Task: estimate the LDA result for titanium oxide (TiO2) in #152.
Answer: mean electronic relative permittivity 3.694, long-wavelength refractive index (mean over directions) 1.922 and birefringence (extraordinary less ordinary index) 0.038
In the lab, TiO2 (anatase, I41/amd) shows a refractive index of 2.55 (in air). In the lab, TiO2 (rutile, P42/mnm) shows an electronic permittivity of 7.3 (square of refractive index) and a size of the birefringence of 0.2871 (single crystal, at 589 nm, positive uniaxial).

Task: estimate the PBE result for Zn2STe in P-4m2 (-3% biaxial strain in the (001) plane) (remark: doubtful).
Answer: mean electronic relative permittivity 7.756

Q: What does PBEsol give for zinc-blende ZnSe (+2% [111] uniaxial strain, lateral dimensions fixed) (remark: doubtful)?
A: The mean electronic relative permittivity is 7.517 and the long-wavelength refractive index (mean over directions) is 2.742.
As measured, unstrained ZnSe (F-43m) has a refractive index of 2.61 (at 600 nm). As measured, unstrained ZnSe (cubic, F-43m) has an electronic permittivity of 5.9.

Task: estimate the PBEsol result for beta-NaS in #194 (under biaxial strain of -3% in the (11-20) plane) (remark: doubtful).
Answer: mean electronic relative permittivity 4.479 and long-wavelength refractive index (mean over directions) 2.116

Q: What does PBEsol give for NaZnP in P4/nmm (-1.5% uniaxial strain along [001]) (remark: doubtful)?
A: The mean electronic relative permittivity is 9.454.

Q: What does PBEsol give for tetragonal SrC2 in #139?
A: The mean electronic relative permittivity is 3.602.

Q: What does PBEsol give for wurtzite AlN in P63mc (+1% biaxial strain in the (0001) plane)?
A: The mean electronic relative permittivity is 4.593.
Experiment gives unstrained AlN (P63mc) an electronic permittivity of 4.6.

Q: What does PBEsol give for AlInN2 in Cm (+1.5% biaxial strain in the (001) plane, other dimensions held) (remark: doubtful)?
A: The mean electronic relative permittivity is 6.354 and the long-wavelength refractive index (mean over directions) is 2.521.

Q: What does LDA give for rock-salt CsCl in Fm-3m?
A: The mean electronic relative permittivity is 2.644, the long-wavelength refractive index (mean over directions) is 1.626 and the birefringence (extraordinary less ordinary index) is 0.000.
Measurements on CsCl (Fm-3m) find a refractive index of 1.534 (B1, at 589 nm, high-temperature form). Measurements on CsCl (Pm-3m) find an electronic permittivity of 2.63 (290 K).

Q: What does PBE give for AgHF2 in R-3m?
A: The mean electronic relative permittivity is 2.346 and the long-wavelength refractive index (mean over directions) is 1.532.

Q: What does PBE give for magnesium zinc oxide (MgZn3O4) in #25 (biaxially strained by +1.5% in the (001) plane, cell otherwise fixed) (remark: doubtful)?
A: The mean electronic relative permittivity is 4.558 and the long-wavelength refractive index (mean over directions) is 2.135.

Q: What does LDA give for wurtzite ZnO (strained +3% in shear between [11-20] and [0001]) (remark: doubtful)?
A: The mean electronic relative permittivity is 5.290.
Experiment gives unstrained ZnO (P63mc) an electronic permittivity of 3.72.